Simulation summary

zinc silicon nitride (ZnSiN2) in R3m, No. 160
functional: r2SCAN meta-GGA
volume: 10.5 Å³ per atom

In5Ga2P4As3 in R3m, No. 160
functional: DFT (PBE)
volume: 26.2 Å³ per atom

SnZrS4 in P-3m1, No. 164
functional: PBE+D3(BJ)
lowest optical phonon at the zone centre (negative if imaginary): 28.51 cm⁻¹

L12 Ni3Pt
functional: WC
remark: doubtful: it includes the strain energy of another functional's geometry
formation energy: -0.05 eV per atom